Task: estimate the harmonic transition-state theory on r2SCAN+rVV10//rev-vdW-DF2 result for the reaction chain-C6* → 2 CCC* on Si-terminated tetragonal MoSi2(112) (chain-C6: a chain of bare carbon atoms) (remark: the same calculation in rev-vdW-DF2 missed its lab check on barriers).
Answer: log10 of the rate constant of the forward reaction in s⁻¹ at 200 °C -15.4, log10 of the rate constant of the forward reaction in s⁻¹ at 300 °C -10.3 and log10 of the rate constant of the forward reaction in s⁻¹ at 400 °C -6.6

Task: estimate the harmonic transition-state theory on r2SCAN+rVV10//rev-vdW-DF2 result for *Ru(CH₂CHCHCH₂)(CO)₃ + *O → *Ru(CH₂CHCHCH₂)(CO)₂ + *CO₂ on Ru(0001) (remark: the same calculation in rev-vdW-DF2 missed its lab check on barriers; the saddle is only one stage's, and another may be higher; DFT didn't follow the whole path).
Answer: log10 of the forward rate constant in s⁻¹ at 200 °C, per site at unit coverages -12.6, log10 of the forward rate constant in s⁻¹ at 300 °C, per site at unit coverages -8.0, log10 of the forward rate constant in s⁻¹ at 400 °C, per site at unit coverages -4.8 and log10 of the reverse reaction rate per site in s⁻¹ at unit coverages and 300 °C 6.1

Task: estimate the harmonic transition-state theory on RPBE//rev-vdW-DF2 result for CH₃C(O)₂CHC(CH₃)O* → CH₃C(CH)O* + CH₃C(O)O* on Ir(211).
Answer: log10 of the rate constant of the forward reaction in s⁻¹ at 200 °C 10.1, log10 of the rate constant of the forward reaction in s⁻¹ at 300 °C 10.7, log10 of the rate constant of the forward reaction in s⁻¹ at 400 °C 11.1 and log10 of the reverse reaction rate per site in s⁻¹ at unit coverages and 300 °C -10.8

Q: What does harmonic transition-state theory on RPBE//rev-vdW-DF2 give for the reaction CH3C(CH)CH2* → CH3C(CH)CH* + H* on Mo(321)?
A: The log10 of the rate constant of the forward reaction in s⁻¹ at 200 °C is 5.8, the log10 of the rate constant of the forward reaction in s⁻¹ at 300 °C is 7.1, the log10 of the rate constant of the forward reaction in s⁻¹ at 400 °C is 8.0 and the log10 of the reverse reaction rate per site in s⁻¹ at unit coverages and 300 °C is 0.9.

Q: What does harmonic transition-state theory on RPBE//rev-vdW-DF2 give for the reaction ZrCp2* + H* → Zr(Cp)* + CpH* on Si-terminated ZrSi2(021) (axes c < a < b) (remark: the path may rise further; only an estimate, as no saddle converged)?
A: The log10 of the forward rate constant in s⁻¹ at 200 °C, per site at unit coverages is -5.2, the log10 of the forward rate constant in s⁻¹ at 300 °C, per site at unit coverages is -1.8, the log10 of the forward rate constant in s⁻¹ at 400 °C, per site at unit coverages is 0.6 and the log10 of the reverse reaction rate per site in s⁻¹ at unit coverages and 300 °C is -1.4.

Q: What does harmonic transition-state theory on rev-vdW-DF2 give for cleavage of hydrogen from surface-bound AlHCl, with AlCl and H both staying adsorbed, on RuAl(100) terminated by aluminum (remark: this method missed its lab check on barriers)?
A: The log10 of the rate constant of the forward reaction in s⁻¹ at 200 °C is 4.1, the log10 of the rate constant of the forward reaction in s⁻¹ at 300 °C is 5.7, the log10 of the rate constant of the forward reaction in s⁻¹ at 400 °C is 6.8 and the log10 of the reverse reaction rate per site in s⁻¹ at unit coverages and 300 °C is 10.4.

Task: estimate the harmonic transition-state theory on optB88-vdW//rev-vdW-DF2 result for the reaction Ni(CH2CHCH2)* → Ni(CH2CHCH)* + H* on Ni-terminated δ-Ni2Si(100) (axes b < a < c) (remark: the same calculation in rev-vdW-DF2 missed its lab check on barriers).
Answer: log10 of the rate constant of the forward reaction in s⁻¹ at 200 °C 4.9, log10 of the rate constant of the forward reaction in s⁻¹ at 300 °C 6.3, log10 of the rate constant of the forward reaction in s⁻¹ at 400 °C 7.3 and log10 of the reverse reaction rate per site in s⁻¹ at unit coverages and 300 °C 10.6

Task: estimate the harmonic transition-state theory on rev-vdW-DF2 result for SiHCH₃* decomposition to CH₃* + SiH* on an Si-terminated IrSi(011) slab with axes labelled so that b < a < c (remark: this method missed its lab check on barriers).
Answer: log10 of the rate constant of the forward reaction in s⁻¹ at 200 °C 3.8, log10 of the rate constant of the forward reaction in s⁻¹ at 300 °C 5.4, log10 of the rate constant of the forward reaction in s⁻¹ at 400 °C 6.4 and log10 of the reverse reaction rate per site in s⁻¹ at unit coverages and 300 °C 5.4

Task: estimate the harmonic transition-state theory on rev-vdW-DF2 result for cleavage of Rh(CH₂CCH₂)(CO)₂* into Rh(CO)₂* and CH₂CCH₂* on MnP-type RhSi(011) terminated by Si (axis convention b < a < c) (remark: this method missed its lab check on barriers).
Answer: log10 of the rate constant of the forward reaction in s⁻¹ at 200 °C 3.6, log10 of the rate constant of the forward reaction in s⁻¹ at 300 °C 5.4, log10 of the rate constant of the forward reaction in s⁻¹ at 400 °C 6.6 and log10 of the reverse reaction rate per site in s⁻¹ at unit coverages and 300 °C 5.2

Q: What does harmonic transition-state theory on optB88-vdW//rev-vdW-DF2 give for the reaction Al(C₂H₅)₂* + NiCl₂* → Al(C₂H₅)₂Cl* + NiCl* on the Al/Ni-terminated NiAl(110) surface (remark: the same calculation in rev-vdW-DF2 missed its lab check on barriers; the saddle is only one stage's, and another may be higher; DFT didn't follow the whole path)?
A: The log10 of the forward rate constant in s⁻¹ at 200 °C, per site at unit coverages is 10.1, the log10 of the forward rate constant in s⁻¹ at 300 °C, per site at unit coverages is 10.3, the log10 of the forward rate constant in s⁻¹ at 400 °C, per site at unit coverages is 10.5 and the log10 of the reverse reaction rate per site in s⁻¹ at unit coverages and 300 °C is 10.0.

Task: estimate the harmonic transition-state theory on RPBE//rev-vdW-DF2 result for H₂O(a) + I(a) → HI(a) + OH(a) on tetragonal WSi₂(112) (Si-terminated) (remark: a lower minimum lies just before the saddle).
Answer: log10 of the forward rate constant in s⁻¹ at 200 °C, per site at unit coverages 9.7, log10 of the forward rate constant in s⁻¹ at 300 °C, per site at unit coverages 10.1 and log10 of the forward rate constant in s⁻¹ at 400 °C, per site at unit coverages 10.4

Task: estimate the harmonic transition-state theory on optB88-vdW//rev-vdW-DF2 result for the reaction Al(CH3)3Cl* → Al(CH3)3* + Cl* on Cu(111) (remark: the same calculation in rev-vdW-DF2 missed its lab check on barriers; only an estimate, as no saddle converged).
Answer: log10 of the rate constant of the forward reaction in s⁻¹ at 200 °C 10.8, log10 of the rate constant of the forward reaction in s⁻¹ at 300 °C 11.1, log10 of the rate constant of the forward reaction in s⁻¹ at 400 °C 11.4 and log10 of the reverse reaction rate per site in s⁻¹ at unit coverages and 300 °C 10.3

Task: estimate the harmonic transition-state theory on optB88-vdW//rev-vdW-DF2 result for the elementary step CO₂* → CO* + O* at the Al/Sc-terminated (111) surface of Al₃Sc (remark: the same calculation in rev-vdW-DF2 missed its lab check on barriers).
Answer: log10 of the rate constant of the forward reaction in s⁻¹ at 200 °C 10.8, log10 of the rate constant of the forward reaction in s⁻¹ at 300 °C 11.4, log10 of the rate constant of the forward reaction in s⁻¹ at 400 °C 11.9, log10 of the reverse reaction rate per site in s⁻¹ at unit coverages and 300 °C -3.0 and log10 of the reactive uptake coefficient per gas-surface collision at T = 300 °C 0.0

Task: estimate the harmonic transition-state theory on RPBE//rev-vdW-DF2 result for the reaction CH3CH2CHC* → CH3CHCHC* + H* on Si-terminated Mo3Si(110).
Answer: log10 of the rate constant of the forward reaction in s⁻¹ at 200 °C 0.5, log10 of the rate constant of the forward reaction in s⁻¹ at 300 °C 2.6, log10 of the rate constant of the forward reaction in s⁻¹ at 400 °C 4.1 and log10 of the reverse reaction rate per site in s⁻¹ at unit coverages and 300 °C 6.2

Q: What does harmonic transition-state theory on rev-vdW-DF2 give for splitting of chemisorbed SiBrCl₂ into adsorbed SiCl₂ and a bromine adatom on Si-terminated C54-type TiSi₂(111) (remark: this method missed its lab check on barriers)?
A: The log10 of the rate constant of the forward reaction in s⁻¹ at 200 °C is 11.2, the log10 of the rate constant of the forward reaction in s⁻¹ at 300 °C is 11.4, the log10 of the rate constant of the forward reaction in s⁻¹ at 400 °C is 11.6 and the log10 of the reverse reaction rate per site in s⁻¹ at unit coverages and 300 °C is 10.6.

Task: estimate the harmonic transition-state theory on RPBE//rev-vdW-DF2 result for *Rh(CH₂CHCH₂) + *O → *Rh(CH₂CHCH) + *OH on Rh(111).
Answer: log10 of the forward rate constant in s⁻¹ at 200 °C, per site at unit coverages -3.6, log10 of the forward rate constant in s⁻¹ at 300 °C, per site at unit coverages -0.8, log10 of the forward rate constant in s⁻¹ at 400 °C, per site at unit coverages 1.2 and log10 of the reverse reaction rate per site in s⁻¹ at unit coverages and 300 °C 4.8

Task: estimate the harmonic transition-state theory on RPBE//rev-vdW-DF2 result for the decomposition of surface-bound Si₂Cl₆ to 2 surface-bound SiCl₃ fragments on cobalt/silicon-terminated CoSi(100) (remark: the reactant is unbound in this method, so this means little).
Answer: log10 of the rate constant of the forward reaction in s⁻¹ at 200 °C 8.4, log10 of the rate constant of the forward reaction in s⁻¹ at 300 °C 9.3 and log10 of the rate constant of the forward reaction in s⁻¹ at 400 °C 9.9

Task: estimate the harmonic transition-state theory on RPBE//rev-vdW-DF2 result for the reaction NH3* + O* → NH2* + OH* on Ni(111) (remark: a lower minimum lies just before the saddle).
Answer: log10 of the forward rate constant in s⁻¹ at 200 °C, per site at unit coverages 2.4, log10 of the forward rate constant in s⁻¹ at 300 °C, per site at unit coverages 4.3 and log10 of the forward rate constant in s⁻¹ at 400 °C, per site at unit coverages 5.6

Task: estimate the harmonic transition-state theory on r2SCAN+rVV10//rev-vdW-DF2 result for cleavage of chlorine from surface-bound SiCl₂, with SiCl and Cl both staying adsorbed, on NiSi₂(111) terminated by silicon (remark: the same calculation in rev-vdW-DF2 missed its lab check on barriers).
Answer: log10 of the rate constant of the forward reaction in s⁻¹ at 200 °C 10.4, log10 of the rate constant of the forward reaction in s⁻¹ at 300 °C 10.7, log10 of the rate constant of the forward reaction in s⁻¹ at 400 °C 11.0, log10 of the reverse reaction rate per site in s⁻¹ at unit coverages and 300 °C 8.0 and log10 of the reactive uptake coefficient per gas-surface collision at T = 300 °C 0.0

Task: estimate the harmonic transition-state theory on r2SCAN+rVV10//rev-vdW-DF2 result for the elementary step AlFI* → AlF* + I* at the Al/Rh-terminated (110) surface of RhAl (remark: the same calculation in rev-vdW-DF2 missed its lab check on barriers; a pose with a barely broken bond is lower; DFT didn't follow the whole path).
Answer: log10 of the rate constant of the forward reaction in s⁻¹ at 200 °C 12.3, log10 of the rate constant of the forward reaction in s⁻¹ at 300 °C 12.3 and log10 of the rate constant of the forward reaction in s⁻¹ at 400 °C 12.3

Task: estimate the harmonic transition-state theory on rev-vdW-DF2 result for the reaction CHOH* → CH* + OH* on Si-terminated PtSi(011) (axes b < a < c) (remark: this method missed its lab check on barriers).
Answer: log10 of the rate constant of the forward reaction in s⁻¹ at 200 °C 4.7, log10 of the rate constant of the forward reaction in s⁻¹ at 300 °C 6.0 and log10 of the rate constant of the forward reaction in s⁻¹ at 400 °C 6.9

Task: estimate the harmonic transition-state theory on optB88-vdW//rev-vdW-DF2 result for the reaction NH3* → NH2* + H* on Hf/N-terminated HfN(100) (remark: the same calculation in rev-vdW-DF2 missed its lab check on barriers; the program warned about an electronic state).
Answer: log10 of the rate constant of the forward reaction in s⁻¹ at 200 °C 2.3, log10 of the rate constant of the forward reaction in s⁻¹ at 300 °C 4.0, log10 of the rate constant of the forward reaction in s⁻¹ at 400 °C 5.2, log10 of the reverse reaction rate per site in s⁻¹ at unit coverages and 300 °C -1.4 and log10 of the reactive uptake coefficient per gas-surface collision at T = 300 °C -2.0

Task: estimate the harmonic transition-state theory on RPBE//rev-vdW-DF2 result for the dissociation of adsorbed CH₂OH into adsorbed CH₂ and OH on the Al-terminated Al₃Ta(110) surface.
Answer: log10 of the rate constant of the forward reaction in s⁻¹ at 200 °C 7.3, log10 of the rate constant of the forward reaction in s⁻¹ at 300 °C 8.4, log10 of the rate constant of the forward reaction in s⁻¹ at 400 °C 9.3 and log10 of the reverse reaction rate per site in s⁻¹ at unit coverages and 300 °C -3.6

Task: estimate the harmonic transition-state theory on optB88-vdW//rev-vdW-DF2 result for Ta(NH)Br₂* → TaNBr₂* + H* on the N-terminated ε-TaN(101̄1) surface (remark: the same calculation in rev-vdW-DF2 missed its lab check on barriers).
Answer: log10 of the rate constant of the forward reaction in s⁻¹ at 200 °C 2.9, log10 of the rate constant of the forward reaction in s⁻¹ at 300 °C 4.7, log10 of the rate constant of the forward reaction in s⁻¹ at 400 °C 5.9 and log10 of the reverse reaction rate per site in s⁻¹ at unit coverages and 300 °C -2.2